When undoped Se (hexagonal, P3121) is measured, the band gap is 1.74 eV (300 K, direct). A neutral Se vacancy in trigonal Se in P3221 (27-atom cell) was studied in PBE+rVV10L, where its calculated widest gap near the Fermi level equals 0.218 eV and its calculated gap between filled and empty levels equals 0.000 eV.
Within HSE06@PBE, a neutral oxygen monovacancy (V_O) in Si₂COS in Cc, No. 9 (30-atom cell) is found to have a calculated widest gap near the Fermi level of 2.863 eV and a calculated gap between filled and empty levels of 2.863 eV.
Measurements on undoped SrTiO3 (perovskite, Pm-3m) find a band gap of 3.3 eV. A lanthanum dopant on a strontium site (La_Sr) in cubic strontium titanium oxide (1 in 8) was studied in PBE, where its calculated widest gap near the Fermi level equals 2.066 eV and its calculated gap between filled and empty levels equals 0.000 eV.
A neutral oxygen monovacancy (V_O) (next to 1 W) in ordered W₀.₅Mo₀.₅O₃ in P4/nmm, No. 129 (32-atom cell) was studied in HSEsol (remark: doubtful: the moment doesn't fit the electron count, so bands are partly filled on this k-mesh), where its calculated widest gap near the Fermi level equals 1.163 eV, its calculated gap between filled and empty levels equals 0.000 eV, its net spin moment of the cell equals 1 μB and its largest spin moment on one atom equals 0.203 μB.